Computed values

DFT-HSE06 gives a substitutional lead impurity at the aluminum site (Pb_Al) in ordered Ga0.125Al0.875N in Cm (chemically ordered alloy, 2a site, 4 N neighbors, mean bond length 1.90 Å, elemental reservoirs) (remark: not checked against measurements) a defect formation energy at mid-gap of 6.48 eV, a ground-state defect charge for EF − EV = Eg/2 of 1 e, a defect formation energy of the +1 charge state for EF at the valence band edge of 3.86 eV, a defect formation energy of the 0 charge state for EF at the valence band edge of 7.25 eV and a defect formation energy of the -1 charge state for EF at the valence band edge of 10.80 eV.
LAK on r²SCAN geometries predicts that an O atom (bonded to 4 In; 2.94 Å from the defect) at an O vacancy (charge +2; the missing O was bonded to 4 In; nearest metals In at 2.5 Å, In at 2.6 Å, In at 2.7 Å, In at 2.8 Å and Ga at 2.9 Å) in In-Ga-O in the amorphous phase (In:Ga at. ratio 3:1) (remark: such values missed their lab check; a learned potential made the glass) has a ¹⁷O quadrupole coupling C_Q (eQV_zz/h) of 2.40 MHz.
a collision-limit estimate on CCSD(T)//PBE0-D3(BJ) gives the gas-phase reaction GaF3(py) → GaF3 + pyridine (py: pyridine) (remark: not checked against measurements) a log10 k∞ (s⁻¹), upper bound, 200 °C of -0.8 and a log10 k∞ (s⁻¹), upper bound, 300 °C of 2.5.
ωB97X-D3(BJ) predicts that the insertion reaction GaF3 + SiHCl → Ga(SiHClF)F2 in the gas phase has an interatomic distance of the former Ga–F bond in the product of 3.26 Å, a Mayer bond index for the cleaved Ga-F bond in the product of 0.00, an interatomic distance R(Ga-Si) of the newly created bond in the product of 2.38 Å, a Mayer bond order between the newly bonded Ga and Si atoms in the product of 0.90, an interatomic distance R(Si-F) of the newly created bond in the product of 1.60 Å and a Mayer bond order between the newly bonded Si and F atoms in the product of 1.13.
HSE06-D3(BJ)//r²SCAN+rVV10 gives the reaction Zr(NMe2)4* → Zr vacancy + Zr(NMe2)4(g) at a top Zr atom (originally bonded to 6 F; already out on the surface, 6.4 Å from its lattice site) on fluorinated m-ZrO2(-111) with 18.0 F/nm² (for a reconstructed variant of the surface, lateral cell area 1.33 nm²) (remark: not checked against measurements; includes a rearrangement of the surface; the surface has many rebuilt forms, and lower ones may exist; the surface is metastable, as it has a lower form) a desorption energy of the volatile etch product of 3.39 eV.
PBEsol with a finer k-mesh on r²SCAN+rVV10 geometries gives a shorted capacitor of polar (Pca21) Hf0.5Zr0.5O2 (001) between Ta-ended TaN(111) electrodes (8 cation planes thick, ordered alloy, rock-salt TaN strained to fit the film, abrupt single-domain model, polarization counted from cubic fluorite, with 1/2 O removed and 1/2 N added for each outermost cation at its top interface, at the top electrode) (remark: the same calculation in r2SCAN+rVV10 missed its lab check; an electrode reconstructed; a band edge is near the Fermi level in r2SCAN+rVV10, so carriers may spill into the film; electrons in the film probably pin an interface's barrier; includes any change in the interface's bonding) a change in electron Schottky barrier height on polarization reversal (P away from minus toward the electrode) of 0.96 eV.
RPBE on rescaled r²SCAN geometries gives S trapped at a vacancy of Rh in rhodium silicide (RhSi) in Pnma (S neighbouring 4 Si and 1 Rh, vacancy creation included, S from H2S precursor giving off H2, Rh removed to its elemental phase) (remark: not checked against measurements) a dissolution energy neglecting zero-point vibrations of 3.40 eV and an energy of solution corrected for zero-point vibrations using r2SCAN frequencies of 3.32 eV.
r²SCAN+rVV10//rev-vdW-DF2 predicts that the dissociation of adsorbed HCOOH into adsorbed HCOO and H on (CH3)3CN-precovered Mo(110) (1.7 (CH3)3CN per nm²) (in-plane cell area 1.75 nm²) (remark: the same calculation in rev-vdW-DF2 missed its lab check on clean surfaces' barriers; further bonds break past the saddle) has an Ea from the adsorbed reactant of 0.44 eV and an Ea,rev (from separately adsorbed products) of 1.84 eV.